DFT results

Task: estimate the r2SCAN result for SrMoTeO6 (space group P-42_1m).
Answer: calculated density 4.87 g/cm3, energy above the lowest-energy combination of other phases 103 meV atom⁻¹ and atomization energy per atom 5.07 eV per atom

Q: What does PBE give for ZnHfF6 (space group P-31c)?
A: The calculated density is 5.08 g/cm3, the energy above the lowest-energy combination of other phases is 20 meV atom⁻¹ and the atomization energy per atom is 5.02 eV per atom.

Q: What does r2SCAN give for Ta2Ni9Zn (space group I4/mmm)?
A: The calculated density is 11.36 g/cm3, the energy above the lowest-energy combination of other phases is -3 meV atom⁻¹, the atomization energy per atom is 5.23 eV per atom and the density of states at the Fermi level is 0.49 per eV per atom.

Q: What does r2SCAN+D3 give for ZrI2 (space group P-1)?
A: The calculated density is 5.81 g/cm3 and the energy above the lowest-energy combination of other phases is 34 meV atom⁻¹.